two Sc atoms substituting for Al, paired, at the 180° domain wall on (21-30) in wurtzite AlN (stepped IDB* (a kink each 2½ cells), propagating through movement of those kinks, net defect charge 0, defect coordinates (0.333, 0.667, 0) and (-0.667, 0.667, 0) referred to the cell of the nonpolar parent phase, one defect in each 82 Å² of wall) was studied in PBEsol on r²SCAN+rVV10 geometries (remark: not checked against measurements), where its overall DW propagation barrier across the defect site (easier direction) equals 1.052 eV, its ΔE_barrier for the DW to pass the defect, overall, harder direction equals 1.098 eV and its intrinsic domain-wall motion barrier (no defect) for the same wall area equals 0.940 eV.
Within r²SCAN on r²SCAN+rVV10 geometries, Al_Hf–V_O complex at the 180° (010) domain wall in orthorhombic Pca2_1 Hf0.5Zr0.5O2 (unchanged tetragonal pattern, no offset of the polar layers, alternating (001) cation layers, defect complex of charge +1 at (0, 0, 0) and (-0.25, -0.25, 0.25) in the nonpolar parent's unit cell, 3-coordinated O site, one complex per 53 Å² of domain wall, wall propagating by O shifts within the same cation tetrahedron) (remark: not checked against measurements; the wall slides freely from some places; only estimated from the clean wall's barrier; uncorrected for its images' field, which can attract the wall) is found to have an overall DW propagation barrier across the defect site (easier direction) of 1.241 eV and a ΔE_barrier for the DW to pass the defect, overall, harder direction of 1.373 eV.